Computed values

We ran DFT-r2SCAN on CsTl2AsO4 (Imm2) and found that its electron density-of-states effective mass is 0.49 mₑ, its effective density of states in the conduction band at 300 K is 8.7e+18 cm^-3, its energy separation to the next conduction band is 1.54 eV, its hole eff. mass is 1.3 mₑ, its DOS effective mass m*_DOS (holes) is 2.5 mₑ and its effective density of states in the valence band at 300 K is 1e+20 cm^-3. When Zr5MoRu4 (P4/mmm) is calculated with DFT-r2SCAN, the unscreened free-carrier plasma energy ħω_p is 4.68 eV, the lowest of the three principal unscreened plasma energies is 3.67 eV, the lowest plasmon energy is 11.54 eV, the percentage of solar radiation absorbed by an opaque slab is 42 %, the T_vis of a 10 nm film is 20 % and the spectral width of the indefinite-permittivity range is 0.00 eV. We ran DFT-r2SCAN on Ba4Cu3ScO9 (Pm-3n) and found that its perceptual lightness L* is 35, its CIE a* is 2, its b* (CIELAB color) is -8 and its metric chroma C*ab is 9. When Sc3Ni2Ga3 (P-62m) is calculated with DFT-r2SCAN, the average QTAIM atomic volume of Sc is 10.9 Å3, the average QTAIM atomic volume of Ni is 18.1 Å3 and the average QTAIM atomic volume of Ga is 21.2 Å3. When CrPd14Ga (P4/mmm) is calculated with DFT-r2SCAN, the Cr 3d contribution to N(EF) in states per eV per Cr atom is 1.89, the Pd 4d contribution to N(EF) in states per eV per Pd atom is 1.21, the Ga 4s contribution to N(EF) in states per eV per Ga atom is 0.093 and the Ga 4p contribution to N(EF) in states per eV per Ga atom is 0.18. When LaScNi10 (Pmmm) is calculated with DFT-r2SCAN, the Vzz at the La nucleus is 6.71 ×10²¹ V/m², the asymmetry parameter η of the La EFG tensor is 0.37, the magnitude of e²qQ/h at the La site is 33.4 MHz, the highest La NQR frequency is 7.06 MHz, the Vzz at the Sc nucleus is 3.95 ×10²¹ V/m² and the asymmetry parameter η of the Sc EFG tensor is 0.11. We ran r2SCAN+rVV10 on C24H22Cu2I2N4 (P-1) and found that its energy spacing of the two uppermost valence bands is 0.68 eV. When Ta6CN2 (P-31m) is calculated with DFT-r2SCAN, the unscreened free-carrier plasma energy ħω_p is 3.99 eV, the lowest of the three principal unscreened plasma energies is 3.57 eV, the lowest plasmon energy is 22.89 eV, the percentage of solar radiation absorbed by an opaque slab is 46 %, the T_vis of a 10 nm film is 20 % and the spectral width of the indefinite-permittivity range is 0.00 eV. We ran DFT-r2SCAN on Li2CdZnP2 (R3m) and found that its number of 4d electrons per cadmium atom in filled states is 10, its occupied Cd 4d band center relative to the valence band maximum is -8.82 eV, its number of 3d electrons per zinc atom in filled states is 10, its occupied Zn 3d band center relative to the valence band maximum is -7.14 eV, its number of 3p electrons per phosphorus atom in filled states is 4.8 and its occupied P 3p band center relative to the valence band maximum is -2.65 eV. We ran r2SCAN+rVV10 on KLiNpTe3 (P21/m) and found that its Vzz at the K nucleus is 0.40 ×10²¹ V/m², its asymmetry parameter η of the K EFG tensor is 0.77, its magnitude of e²qQ/h at the K site is 0.577 MHz, its highest K NQR frequency is 0.316 MHz, its Vzz at the Li nucleus is 0.029 ×10²¹ V/m² and its asymmetry parameter η of the Li EFG tensor is 0.94. We ran DFT-r2SCAN on Sr5V2N6 (C2/c) and found that its effective mass of holes in the b direction is 1.9 mₑ, its mh at 4° to the (001) plane normal is 3.2 mₑ and its hole effective mass mh* at 4° from [100] is 5.5 mₑ. We ran DFT-r2SCAN on Heusler MgNi2In and found that its unscreened free-carrier plasma energy ħω_p is 6.63 eV, its lowest plasmon energy is 13.74 eV, its LSPR quality factor −ε′/ε″ (λ = 633 nm) is 0.48, its percentage of solar radiation absorbed by an opaque slab is 40 %, its T_vis of a 10 nm film is 48 % and its mean ε2 over 800–2500 nm (interband only, no Drude term) is 9.0. We ran DFT-r2SCAN on Sr3GeN3 (R-3) and found that its elastic shear modulus is 42.3 GPa, its Young's modulus is 106 GPa, its Poisson ratio is 0.25, its density is 4.73 g/cm³, its bulk modulus of elasticity is 69.4 GPa and its elastic anisotropy (universal index) is 0.16. When NiB (P2_12_12_1) is calculated with DFT-r2SCAN, the NN B–B separation is 1.79 angstrom and the nearest-neighbour bond length d(Ni–B) is 2.07 angstrom. When CaGaAl (C2/m) is calculated with DFT-r2SCAN, the number of 4s electrons per gallium atom in filled states is 1.2, the EF-referenced center of mass of the occupied Ga 4s partial DOS is -6.83 eV, the number of 4p electrons per gallium atom in filled states is 2.7, the EF-referenced center of mass of the occupied Ga 4p partial DOS is -2.80 eV, the number of 3p electrons per aluminum atom in filled states is 2.4 and the EF-referenced center of mass of the occupied Al 3p partial DOS is -3.00 eV. We ran DFT-r2SCAN on LiTi(CO3)(PO4) (P2_1) and found that its electron density-of-states effective mass is 17 mₑ, its effective density of states in the conduction band at 300 K is 1.7e+21 cm^-3, its energy separation to the next conduction band is 0.00 eV, its hole eff. mass is 21 mₑ, its DOS effective mass m*_DOS (holes) is 13 mₑ and its effective density of states in the valence band at 300 K is 1.2e+21 cm^-3.